Within r2SCAN, Fe$_{10}$ThGe$_{2}$ in Immm is found to have a V/N of 13.7 Å^3/atom.